First-principles data

Crystal & Symmetry & Case & Functional & Result \\
\hline
rhombohedral CuFe₄AlS₈ & No. 160 & - & r²SCAN+DMFT at 600 K with no U on the anions and a fixed double counting & DMFT luminous transmittance of a 10 nm thick metallic film 40 %; computed paramagnetic-state gap in the dynamical mean-field theory calculation of optical properties 0.0 eV; ∫σ_DMFT(ω)dω/∫σ_band(ω)dω for ħω below 0.5 eV 86 %; optical absorption coefficient α at λ = 5000 nm (DMFT) 20.8 per μm; DMFT-calculated reflectivity R at λ = 5000 nm 79 %; share of incident solar energy absorbed by a flat surface in DMFT 56 % \\
Tl8YBi7O16 & P2 & - & r²SCAN & formation energy -1.19 eV per atom \\
orthorhombic CdAs & No. 61 & - & HSE06 & computed energy gap 0.65 eV \\
hexagonal WMoSe₄ & No. 187 & (112̄8) facet & r²SCAN+rVV10 & surface formation energy 1.06 J m⁻² \\